DFT results

| Formula | Space group | System | Method | Remark | Result | measured |
|---|---|---|---|---|---|---|
| Ir2CuZn | P4mm | +0.75% uniaxial strain along [100] | HSE06 | - | volume 13.6 A^3/atom | - |
| Pt1 Ta1 | No. 129 | - | LAK | - | density of states within about 0.2 eV of the Fermi energy 0.391 states/eV per atom; mean Fermi speed 6.381 10⁵ m/s | - |
| In1 Ni2 Ta1 | No. 225 | - | PET-OMat-S (machine-learned potential) | - | B_0 179 GPa | - |
| Cd2 Mg1 Te3 | No. 36 | at the lattice parameters of MgHg2Te3 | HSE06 | - | theoretical bandgap 2.13 eV | - |
| Co1 Nb2 Ti1 | No. 44 | at the lattice parameters of TiMo2Co | r2SCAN | - | frequency of the lowest Γ-point optical mode (negative values denote imaginary frequencies) 126.0 cm⁻¹ | - |
| Ta2NbAsN2 | Amm2 | - | HSE12s | without LO-TO splitting | top zone-centre optical mode 531 cm⁻¹ | - |
| As2 Cd1 K3 Rb1 | No. 160 | - | r2SCAN | - | theoretical minimum direct energy gap 1.050 eV | - |
| alumina | No. 160 | - | HSE06 | - | theoretical bandgap 6.06 eV | Al2O3 (phase not stated): band gap 9.0 eV (approximate) |